First-principles data

Q: What does revTPSS give for Al2PAs in R-3m?
A: The enthalpy of formation is -0.3 eV atom⁻¹.

Q: What does PBEsol give for CdPb₃S₆Sn₂ in Amm2, #38?
A: The enthalpy of formation is -0.5 eV atom⁻¹.

Q: What does PET-OMat-S (machine-learned potential) give for HfZrTa2N2 in Imma?
A: The enthalpy of formation is -1.2 eV atom⁻¹.

Q: What does SevenNet-l3i5 (machine-learned potential) give for Lu₂S₇Zr₂ in Fd3̄m, #227?
A: The enthalpy of formation is -1.6 eV atom⁻¹.

Q: What does PET-OMAD-S (machine-learned potential) give for ordered Cd₀.₂₅Hg₀.₅Zn₀.₂₅S in P3m1, #156?
A: The enthalpy of formation is -0.4 eV atom⁻¹.

Task: estimate the PBEsol result for Cs₂F₄OSTe in Cm, #8.
Answer: enthalpy of formation -1.9 eV atom⁻¹

Q: What does PET-MAD-S 1.6 (machine-learned potential) give for V2WMo in Fm-3m?
A: The enthalpy of formation is -0.1 eV atom⁻¹.

Q: What does PET-OMat-S (machine-learned potential) give for Cd6SSe5 in P3m1?
A: The enthalpy of formation is -0.6 eV atom⁻¹.

Task: estimate the LDA result for Mg4Mn4SnSi2Ge in I4mm.
Answer: enthalpy of formation -0.1 eV atom⁻¹

Q: What does PET-MAD-S 1.6 (machine-learned potential) give for ZnSnP2 in P-4m2?
A: The enthalpy of formation is -0.3 eV atom⁻¹.
In the lab, ZnSnP2 (I-42d) shows a formation enthalpy of -86.6 kJ/mol.

Task: estimate the MS1 result for AsB₆P₂Sb₃ in P3m1, #156.
Answer: enthalpy of formation 0.1 eV atom⁻¹

Task: estimate the r2SCAN result for GePtTi in P6₃mc, #186.
Answer: enthalpy of formation -0.8 eV atom⁻¹

Task: estimate the SG4 result for AuScS2 in R-3m.
Answer: enthalpy of formation -1.1 eV atom⁻¹

Q: What does optB86b-vdW give for ordered AlP₀.₄Sb₀.₆ in I4̄m2, #119 (remark: doubtful: it includes the strain energy of another functional's geometry)?
A: The enthalpy of formation is -0.3 eV atom⁻¹.

Task: estimate the r2SCAN result for CoNiTa in Imma, #74.
Answer: enthalpy of formation -0.2 eV atom⁻¹

Task: estimate the MS1 result for Ti3C in Immm.
Answer: enthalpy of formation -0.4 eV atom⁻¹